Simulation summary

| crystal | space group | functional | result |
|---|---|---|---|
| Ti2BeP | Pmn21 | r²SCAN | magnetic moment 0.00 Bohr magnetons per atom |
| Tl2TiF6 | P-3m1 | HSE | computed band-gap energy 5.12 eV |